| Compound | Method | Remark | Enthalpy of reaction at 298 K [kJ mol⁻¹] | Molar Gibbs energy change on reaction at 100 °C and a pressure of 1 bar [kJ mol⁻¹] | Molar Gibbs energy change on reaction at 200 °C and a pressure of 1 bar [kJ mol⁻¹] | Molar Gibbs energy change on reaction at 300 °C and a pressure of 1 bar [kJ mol⁻¹] | Molar Gibbs energy change on reaction at 400 °C and a pressure of 1 bar [kJ mol⁻¹] |
|---|---|---|---|---|---|---|---|
| gas-phase protolysis Ti(N(CH3)2)3Cp + HCl → Ti(N(CH3)2)3Cl + CpH | ωB97M-V//ωB97X-D3(BJ) | this method missed its lab check on transition metals' reaction enthalpies | -51.6 | -66.7 | -70.4 | -73.9 | -77.2 |
| gas-phase oxidative addition NbHCp2 + HCl → NbH2Cp2Cl | ωB97M-V//ωB97X-D3(BJ) | this method missed its lab check on transition metals' reaction enthalpies; the path may end in a higher isomer of the product | -148.8 | -87.3 | -70.7 | -54.0 | -37.5 |